Computed values

Within r²SCAN, Mg2Hf2PdCdB6 (P3m1) is found to have a r2SCAN resistivity of a square wire of width 8 nm at room temperature of 24.6 μΩ·cm.

KBaTiNbO6 (R3m) was studied in r²SCAN, of the electrons alone, at long wavelengths, where its Δn equals 0.104 and its optical refractive index equals 2.260.

Cd5P2I4 (Cm) was studied in r²SCAN+rVV10, where its calculated smallest direct gap equals 1.61 eV.

ZnCoSe2 (P-4m2) was studied in r²SCAN, where its net magnetization equals 0.00 Bohr magnetons per atom.